Compound  Space group  Case  Functional  Remark  Result  observed
Sr2Mn4Si3Ge  Amm2  at 6 GPa  BEEF-vdW  -  DOS near E_F (about ±0.2 eV) 0.596 states/eV per atom; spin polarisation of the electronic states near the Fermi level -30.55 %; largest single-site spin moment (m_max) 2.012 μ_B  -
Mg2SiSe4  Fd-3m  -  r²SCAN  -  mean atomic volume 22.1 Å³ per atom  -
Ga₄NPAs₂  C2, monoclinic  -  PET-OMAD-S (machine-learned potential)  -  total energy with respect to the P4̄m2-ordered phase -3.635 meV/atom  -
Cu₂ZnZrSe₄  I4̄2m, tetragonal  -  LDA  -  computed energy gap 0.73 eV  -
2H-YCuO₂  -  -1.5% biaxial strain in the (0001) plane  GGA-PBEsol  -  mean atomic volume 14.8 Å³ per atom  -
Pt2Co3Rh  Pmm2  -  r²SCAN  -  ρ 14.05 g/cm^3; average nearest-neighbor distance 2.561 Å; lattice parameter along the a axis 2.692 Å; lattice constant b 3.574 Å; unit-cell edge length c 8.229 Å; mean distance d_avg of the 12 nearest atoms from the Pt site 2.722 Å  -
Sr₂LaRuO₆  P1̄, triclinic  -  vdW-DF-cx  doubtful: it includes the strain energy of another functional's geometry  ΔH_f -2.71 eV per atom  -
Ag₆Si₂O₇  P2/c, monoclinic  -1.5% uniaxial strain along [010]  r²SCAN  -  optical absorption threshold at 10 per micron 2.211 eV; reflectivity R(λ = 589 nm) 19.00 %; n(589 nm) 2.460; imaginary refractive index (589 nm) 0.420; n(193 nm) 1.887; imaginary refractive index (193 nm) 0.920  -
Cu3Pb  Pmmn  -  r²SCAN  -  ρ 10.56 g/cm^3; average nearest-neighbor distance 2.558 Å; lattice parameter along the a axis 4.179 Å; lattice constant b 5.403 Å; unit-cell edge length c 5.544 Å; mean distance d_avg of the 12 nearest atoms from the Pb site 2.943 Å  -
Al₅Ga₃P₄As₄  Cm, monoclinic  -  GGA-PBEsol  -  ΔH_f -0.23 eV per atom  -
chalcopyrite MgSiP₂  -  +0.5% uniaxial strain along [100]  HSE  -  optical absorption threshold at 10 per micron 3.548 eV; reflectivity R(λ = 589 nm) 23.91 %; n(589 nm) 2.914; imaginary refractive index (589 nm) 0.000; n(193 nm) 2.279; imaginary refractive index (193 nm) 2.640  -
RbTaF6  R-3m  -  GGA-PBEsol  doubtful  directional harmonic mean hole mass ⟨1/m_h*⟩⁻¹ 4.950 mₑ  -
Tl₂BiO₅  C2/c, monoclinic  -  r²SCAN  -  ρ 9.487 g/cm^3; average nearest-neighbor distance 2.191 Å; lattice parameter along the a axis 11.54 Å; lattice constant b 5.796 Å; unit-cell edge length c 7.805 Å; angle β between the conventional lattice vectors a and c 110.6 degrees  -
YMnIn  C2/m, monoclinic  -  vdW-DF-cx  -  DOS near E_F (about ±0.2 eV) 0.661 states/eV per atom  -
Al2Ga3N3As2  C2  -3% biaxial strain in the (001) plane  HSE12  -  computed direct gap E_g,dir 2.508 eV  -
In₃PAs₂  Immm, orthorhombic  -  r²SCAN  -  DOS near E_F (about ±0.2 eV) 0.526 states/eV per atom  -
SnGeO₄  I4̄, tetragonal  -  optB86b-vdW  -  computed energy gap 2.68 eV  -
RuPtP  F-43m  +1% biaxial strain in the (110) plane  HSE03  -  computed energy gap 0.00 eV  -
In₂Ga₃P₅  Imm2, orthorhombic  +1.6% biaxial strain in the (100) plane  HSE  -  computed energy gap 1.62 eV  Ga0.6In0.4P (alloy, F-43m): band gap 1.85 eV (approximate, 30-35 nm film made by In ion implantation into GaP(111) and annealing)
Pt3TeSe5  R3  -  HSE06+D3(BJ)  doubtful: it includes the strain energy of another functional's geometry  ΔH_f -0.45 eV per atom  -
BeMg₂Te₂Se  Cm, monoclinic  -  GGA-PBEsol  -  ρ 4.006 g/cm^3; average nearest-neighbor distance 2.515 Å; lattice parameter along the a axis 22.45 Å; lattice constant b 4.210 Å; unit-cell edge length c 7.263 Å; angle β between the conventional lattice vectors a and c 108.8 degrees  -
Cu₂GeSSe₂  Cmc2₁, orthorhombic  -  TASK  -  computed energy gap 0.66 eV  -
LiSb3O4Br2  Amm2  -  PBEsol+D3(BJ)  doubtful: it includes the strain energy of another functional's geometry  ΔH_f -1.50 eV per atom  -
C₁₄H₂₀MnN₂O₁₀  P1̄, triclinic  -  mTASK  -  net magnetization 0.11 μB per atom  -